Simulation summary

(101) face of α-cristobalite (SiO₂) bearing 4.9 NH₂ groups per square nanometer, reaction N-H* + SiMe3(NMe2) → N-SiMe3* + HNMe2 (SiMe3(NMe2) = (dimethylamino)trimethylsilane), slab cell with a surface area of 1.63 nm²
functional: r2SCAN+rVV10
remark: this method missed its lab check on barriers; the slab has a lower form; the surface is metastable, as it has a lower form
transition-state energy relative to the adsorbed state: 1.32 eV
ETS relative to the separated reactants: 0.66 eV

H/Si(100)-(2×1) at one H per dimer atom, reaction Si-H* + MoOF4 → Si-F* + MoHOF3, slab cell with a surface area of 1.18 nm²
functional: HSE06-D3(BJ)//r2SCAN+rVV10
remark: r2SCAN+rVV10 missed its lab check on barriers; an electron probably moves on adsorption
transition-state energy relative to the adsorbed state: 1.05 eV